adsorbate-free In0.5Ga0.5As(110), recoil ejection of Ga from the surface, 6.373 eV primary knock-on atom Ga, 0.84 Å deeper than the outermost atom, 3 Ga–As bonds to the slab, directed along the normal toward vacuum, 1.46 nm² cell, 0 K, one simulation by r²SCAN molecular dynamics → force on Ga at 13.94 fs (positive back toward the surface) 2.14 eV/Å, force on Ga at 25.76 fs (positive back toward the surface) 2.43 eV/Å, force on Ga at 41.8 fs (positive back toward the surface) 1.22 eV/Å, force on Ga at 59.58 fs (positive back toward the surface) 0.61 eV/Å, force on Ga at 75.15 fs (positive back toward the surface) 0.83 eV/Å, force on Ga at 95.26 fs (positive back toward the surface) 1.02 eV/Å